Li2Sr3CuP3 (P-62m) by r²SCAN+rVV10 => ΔHf -1.02 eV/atom
H7NO2P2 (P1, #1) by r²SCAN+D4 => magnetization M 0.00 Bohr magnetons per atom